Simulation summary

crystal	space group	system	method	result
MgGeSbAs	I212121	1/1 superlattice	HSE06	volumetric mass density 4.390 g/cm3; average nearest-neighbor distance 2.552 Å; lattice constant a 6.108 Å; b-axis lattice constant 6.249 Å; cell length c 11.64 Å; average nearest-neighbor distance around As (CN = 4) 2.559 Å
HfNb2	Cmcm	-	r²SCAN	volumetric mass density 10.42 g/cm3; average nearest-neighbor distance 2.740 Å; lattice constant a 3.397 Å; b-axis lattice constant 13.75 Å; cell length c 4.974 Å; average nearest-neighbor distance around Hf (CN = 14) 3.149 Å
GdZn2SiGe	P4/mmm	1/1 superlattice	PBEsol	volumetric mass density 7.297 g/cm3; average nearest-neighbor distance 2.592 Å; lattice constant a 4.009 Å; cell length c 11.01 Å; average nearest-neighbor distance around Ge (CN = 5) 2.555 Å; average nearest-neighbor distance around Si (CN = 5) 2.458 Å
ordered CoAlSi0.5Ge0.5	P4mm	1/1 superlattice	PBEsol	volumetric mass density 5.611 g/cm3; average nearest-neighbor distance 2.402 Å; lattice constant a 3.834 Å; cell length c 5.486 Å; average nearest-neighbor distance around Ge (CN = 10) 2.604 Å; average nearest-neighbor distance around Si (CN = 10) 2.572 Å
ordered InSeTe0.5S0.5	C2/m	2/2 superlattice	r²SCAN	volumetric mass density 5.596 g/cm3; average nearest-neighbor distance 2.604 Å; lattice constant a 14.43 Å; b-axis lattice constant 3.991 Å; cell length c 11.45 Å; ∠(a, c) of the conventional cell 99.81 degrees
Zn2VSe2S2	C2	1/1 superlattice	r²SCAN	volumetric mass density 4.231 g/cm3; average nearest-neighbor distance 2.295 Å; lattice constant a 7.627 Å; b-axis lattice constant 10.70 Å; cell length c 5.438 Å; ∠(a, c) of the conventional cell 134.4 degrees
HfPtCo2Ni2	P-4m2	4/4 superlattice	PBEsol	volumetric mass density 13.58 g/cm3; average nearest-neighbor distance 2.481 Å; lattice constant a 4.713 Å; cell length c 13.41 Å; average nearest-neighbor distance around Ni (CN = 6) 2.362 Å; average nearest-neighbor distance around Co (CN = 6) 2.360 Å
Cu3FeSe2S2	Cmm2	1/1 superlattice	PBEsol	volumetric mass density 5.090 g/cm3; average nearest-neighbor distance 2.257 Å; lattice constant a 7.394 Å; b-axis lattice constant 7.734 Å; cell length c 5.346 Å; average nearest-neighbor distance around Se (CN = 4) 2.376 Å